DFT results

* K3AcSb2O6 [P-3m1, #164]: DFT (r2SCAN) n(K 3p) per atom summed over filled states 6.0, DOS-weighted average of E − E_VBM over occupied K 3p states -12.69 eV, n(Ac 6d) per atom summed over filled states 1.2, DOS-weighted average of E − E_VBM over occupied Ac 6d states -2.30 eV, n(Ac 5f) per atom summed over filled states 0.5, DOS-weighted average of E − E_VBM over occupied Ac 5f states -1.69 eV
* Pb2RhF8 [P-1]: DFT (r2SCAN) distance to the convex hull 5 meV/atom, E_coh 3.86 eV/atom, ρ 6.33 g cm⁻³, formation energy per atom including spin-orbit coupling -2.145 eV/atom
* Sr2PtIn [Amm2]: DFT (r2SCAN) L* 73, color coordinate a* 1, CIELAB b* 2, C*_ab 2
* Sc3MgFe [Pmma]: DFT (r2SCAN) V_zz(Mg) 0.63 ×10²¹ V/m², EFG asymmetry (Mg) 0.48, Mg quadrupolar coupling magnitude 3.02 MHz, highest nuclear quadrupole resonance frequency of magnesium 0.871 MHz, V_zz(Fe) 4.41 ×10²¹ V/m², EFG asymmetry (Fe) 0.45
* Ba2VSe3F2 [Pnma, #62]: DFT (r2SCAN) V_zz(Ba) 3.45 ×10²¹ V/m², EFG asymmetry (Ba) 0.07, Ba quadrupolar coupling magnitude 19.7 MHz, highest nuclear quadrupole resonance frequency of barium 9.85 MHz, V_zz(V) -1.84 ×10²¹ V/m², EFG asymmetry (V) 0.73
* Fe6O7F5 [Pm, #6]: r²SCAN+U electron DOS effective mass 1.8 mₑ, conduction band effective density of states N_c at 300 K 6.1e+19 per cm³, energy difference from the first conduction band to the next with the same spin 1.57 eV, energy distance to the bottom of the conduction band of opposite spin 1.38 eV, effective mass (holes) 1.7 mₑ, hole DOS effective mass 2.4 mₑ
* Sc6MnSn2 [P-62m, #189]: DFT (r2SCAN) unsigned on-site spin magnetic moment (Sc, w/ SOC) 0.37 μB, unsigned on-site spin magnetic moment (Mn, w/ SOC) 3.48 μB, net spin magnetic moment including spin–orbit interaction 0.47 μB per formula unit
* CsPaOBr4 [C2/m]: r²SCAN+rVV10 volume per atom 32.3 Å³ per atom